Computed values

We ran GGA-PBEsol on the (010) surface of LuYNi2In (space group Amm2) (7.7 Å film) and found that its mean nearest-neighbour distance is 2.561 Å, its z_max − z_min of the slab's atomic positions is 5.887 Å and its closest atom–atom distance is 2.392 Å.
When a (010)-oriented surface of AuCuSn2 (space group Imm2, #44) (15.7 Å thin film) is calculated with GGA-PBEsol, the mean nearest-neighbour distance is 2.635 Å, the z_max − z_min of the slab's atomic positions is 15.47 Å and the closest atom–atom distance is 2.452 Å.